hydroxyl-terminated wurtzite ZnO(0001) with bridging OH at a surface density of 5.6 nm⁻², surface Zn atom (bonded to 4 O, and to Cl of the adsorbate; 1.1 Å below the adsorbate-free surface's top heavy atom) beside intact adsorbed HfCl4, coverage 0.92 per nm² by r2SCAN+rVV10 (remark: the slab has an unscreened polarization field; a bond of the surface opens) => smallest bond length d(Zn–O) 1.96 Å, longest Zn–O bond length 2.20 Å, zinc–chlorine bond distance to the adsorbate 2.63 Å
HfO₂(1̄11) (monoclinic, hydroxylated, 2.3 terminal OH nm⁻² + 2.3 bridging OH nm⁻²), Zn atom (bonded to 2 O of the surface) of the adsorbed product of the step O-H* + O-ZnEt* → (O)2Zn* + C2H6 (earlier: ZnEt2 binds at O-H and loses Et as C2H6), coverage 0.76 per nm² by r2SCAN+rVV10 (remark: the product may have lower forms) => min. Zn-O bond length (to surface) 1.75 Å, longest adsorbate–surface Zn–O bond 1.79 Å, z − z(top heavy atom of the adsorbate-free surface) 0.2 Å